Compound	Symmetry	System	Theory	Remark	Result	expt.
fcc Co	-	(110) slab, thickness t = 3.7 Å	r2SCAN+rVV10	-	calculated band gap 0.00 eV	bulk Co (A1, Fm-3m): band gap = 0 eV (metallic, no gap)
Zn2Al3	Immm	(010) slab, thickness t = 21.3 Å	PBE+D3	-	WF 3.92 eV	-
Mg4Zn4Te7Se	Pm	-	DFT-PBE	-	electron band mass 0.14 m_e	-
Al4PAs3	Pmm2	-	r2SCAN+D3(BJ)	-	calculated band gap 1.69 eV	-
ZrC	-	(001) film, about 9 Å thick	RPBE	-	WF 3.53 eV	-
MgZnO2	P3m1	neutral vacant zinc site (Va_Zn), supercell size: 36 atoms, reference: pure elements	DFT (LDA)	doubtful: it includes the strain energy of another functional's geometry	defect formation energy 6.40 eV	-
CdZnS2	R3m	(11-20) surface, 4.0 Å film	HSE06@PBE	-	electron affinity 3.48 eV	-
HfSnS4	-	(110) slab, approximately 8 Å thick, {100} in cubic notation, with tellurium replacing the outermost sulfur	HSE06@PBE	-	calculated band gap 1.06 eV	-